[harmonic transition-state theory on optB88-vdW//rev-vdW-DF2] elementary step CCHCHCCHC* → CCHCHC* + CHC* on Rh(111) at an N precoverage of 4.0 nm⁻², supercell area of 1.01 nm² (remark: the same calculation in rev-vdW-DF2 missed its lab check on clean surfaces' barriers): log10(k_rev/s⁻¹) at 300 °C, per site at unit coverages = 3.1
[harmonic transition-state theory on r2SCAN+rVV10//rev-vdW-DF2] reaction HCl* + O* → OH* + Cl* on Sc/Si-terminated ScSi(010) (axes c < a < b) (remark: the same calculation in rev-vdW-DF2 missed its lab check on barriers; the program warned about an electronic state; only an estimate, as no saddle converged; a reactant or product has no intact minimum): log10(k_rev/s⁻¹) at 300 °C, per site at unit coverages = -9.6
[harmonic transition-state theory on optB88-vdW//rev-vdW-DF2] reaction Ru(cod)(CO)3* → Ru(CO)3* + cod* on Ru(0001), cod: 1,5-cyclooctadiene (remark: the same calculation in rev-vdW-DF2 missed its lab check on barriers): log10(k_rev/s⁻¹) at 300 °C, per site at unit coverages = -7.0, log10 of the reaction probability per gas-surface collision at 300 °C = 0.0
[harmonic transition-state theory on rev-vdW-DF2] the reaction CH3NH2* → CH2NH2* + H* on Al-terminated Al3Ti(110) (remark: this method missed its lab check on barriers; a lower minimum than the products' lies just after the saddle): log10(k_rev/s⁻¹) at 300 °C, per site at unit coverages = 2.2
[harmonic transition-state theory on r2SCAN+rVV10//rev-vdW-DF2] Al(Me-amd)(CH3)2* dissociation into Al(Me-amd)(CH3)* and CH3* on Al/Co-terminated CoAl(110), Me-amd: N,N'-dimethylacetamidinate (remark: the same calculation in rev-vdW-DF2 missed its lab check on barriers; the slab's lower magnetic state isn't used): log10(k_rev/s⁻¹) at 300 °C, per site at unit coverages = 6.6, log10 of the reaction probability per gas-surface collision at 300 °C = 0.0
[harmonic transition-state theory on optB88-vdW//rev-vdW-DF2] reaction TaH3Cp2* + H* → TaH3(Cp)* + CpH* on Si-terminated TaSi2(10-12) (remark: the same calculation in rev-vdW-DF2 missed its lab check on barriers; the surface itself rearranges; a lower path, on which other bonds change too, may exist; only an estimate, as no saddle converged; further bonds break past the saddle): log10(k_rev/s⁻¹) at 300 °C, per site at unit coverages = -9.1
[harmonic transition-state theory on optB88-vdW//rev-vdW-DF2] cleavage of iodine from surface-bound SiI2, with SiI and I both staying adsorbed, on tetragonal MoSi2(112) terminated by silicon (remark: the same calculation in rev-vdW-DF2 missed its lab check on barriers; the surface itself rearranges): log10(k_rev/s⁻¹) at 300 °C, per site at unit coverages = 9.4
[harmonic transition-state theory on RPBE//rev-vdW-DF2] elementary step *SiBr → *Br + *Si on Mo(111) (remark: no saddle, as the path falls straight to the products; a reactant or product has no intact minimum): log10(k_rev/s⁻¹) at 300 °C, per site at unit coverages = 2.4
[harmonic transition-state theory on RPBE//rev-vdW-DF2] the reaction Ru(acac)2(CO)2* → Ru(CH3C(O)CC(CH3)O)(acac)(CO)2* + H* on Al-terminated RuAl(100), acac: acetylacetonate (remark: a bond is so stretched that an adsorbate may be little more than its pieces): log10(k_rev/s⁻¹) at 300 °C, per site at unit coverages = -9.0
[harmonic transition-state theory on r2SCAN+rVV10//rev-vdW-DF2] dissociation of adsorbed SiH2I2 into adsorbed SiH2I and I on Si/Ti-terminated C54 TiSi2(131) (a < b < c setting) (remark: the same calculation in rev-vdW-DF2 missed its lab check on barriers; it probably has a faster way to split): log10(k_rev/s⁻¹) at 300 °C, per site at unit coverages = 1.9, log10 of the reaction probability per gas-surface collision at 300 °C = 0.0
[harmonic transition-state theory on optB88-vdW//rev-vdW-DF2] fragmentation of surface-bound SiCl3N(C(CH3)(NCH3))(CH3) into SiCl3 and N,N'-dimethylacetamidinate (Me-amd) adsorbates on MnP-type RhSi(011) with silicon termination (lattice constants b < a < c), Me-amd: N,N'-dimethylacetamidinate (remark: the same calculation in rev-vdW-DF2 missed its lab check on barriers; a lower path, on which other bonds change too, may exist; only an estimate, as no saddle converged): log10(k_rev/s⁻¹) at 300 °C, per site at unit coverages = -8.2, log10 of the reaction probability per gas-surface collision at 300 °C = -5.2
[harmonic transition-state theory on RPBE//rev-vdW-DF2] step in which surface-bound Al(CH3CH(CH2)CH3)2 and TiCl4 react to leave Al(CH3CH(CH2)CH3)2Cl and TiCl3 bound to the aluminum-terminated (110) face of gamma-TiAl (remark: may include the slab's own magnetism; the program warned about an electronic state): log10(k_rev/s⁻¹) at 300 °C, per site at unit coverages = 10.6
[harmonic transition-state theory on RPBE//rev-vdW-DF2] BBB(ads) → B2(ads) + B(ads) on Si-terminated CoSi2(111) (remark: the saddle has no imaginary mode on a rigid slab; the surface itself rearranges; a lower path, on which other bonds change too, may exist): log10(k_rev/s⁻¹) at 300 °C, per site at unit coverages = 2.0
[harmonic transition-state theory on rev-vdW-DF2] the reaction AlHF* → AlF* + H* on Ir(111) (remark: this method missed its lab check on barriers; no saddle was found on the path): log10(k_rev/s⁻¹) at 300 °C, per site at unit coverages = 12.7
[harmonic transition-state theory on r2SCAN+rVV10//rev-vdW-DF2] COH(ads) → CO(ads) + H(ads) on Al-terminated Al3Ta(110) (remark: the same calculation in rev-vdW-DF2 missed its lab check on barriers; a lower minimum than the products' lies just after the saddle): log10(k_rev/s⁻¹) at 300 °C, per site at unit coverages = 0.8
[harmonic transition-state theory on r2SCAN+rVV10//rev-vdW-DF2] the reaction cyclo[CH(SiI)CHCHCHCH]* → (Cp)* + SiI* on Si-terminated IrSi(011) (axes b < a < c) (remark: the same calculation in rev-vdW-DF2 missed its lab check on barriers; an adsorbate has partly split; no saddle, as the path falls straight to the products; further bonds break past the saddle): log10(k_rev/s⁻¹) at 300 °C, per site at unit coverages = 13.1